First-principles data

According to HSE06 ΔSCF on r2SCAN+rVV10 geometries, an As atom (bonded to 3 H, and to Ga of the surface) of intact adsorbed AsH3 on clean (110)-oriented GaAs surface (at a coverage of 0.74/nm²) (remark: its lab check passed, but had no case like this) has an EB(As 3d5/2) − EB(substrate As 3d5/2) of 2.43 eV. According to r2SCAN with HSE06 band edges, Cr in an interstitial position in cubic InAl3P4 in P-43m (chemically ordered alloy) (remark: a lower state may be missing; a further charge may be stable) has a highest stable charge state of 2 e and a minimum stable charge state of 0.00 e. At the HSE06 on r2SCAN geometries level, an In atom (bonded to 6 O; to 5 O without the defect; 2.71 Å from the defect) at interstitial H (charge +1; as a hydroxyl; nearest metals Ga at 2.6 Å, Zn at 2.6 Å, In at 2.7 Å, In at 2.7 Å and In at 2.7 Å) in amorphous In-Ga-Zn oxide (In:Ga:Zn = 2:3:1) (remark: such values missed their lab check, which had only other elements; a learned potential made the glass; the structure isn't a minimum in HSE06; includes a lasting rearrangement of the glass) shows a C_Q (e²qQ/h) of ¹¹⁵In of -176 MHz. At the r2SCAN with HSE06 band edges level, interstitial Al in HfZrO4 in P-1 (an ordered alloy, in the growth that favours it most, with chemical potentials relative to the elements of -0.49 eV for Al) (remark: a lower state may be missing; not checked against measurements) shows a defect formation energy ΔHD,q (q = 0, EF = EV) of 4.88 eV and a defect formation energy ΔHD,q (q = -1, EF = EV) of 9.94 eV.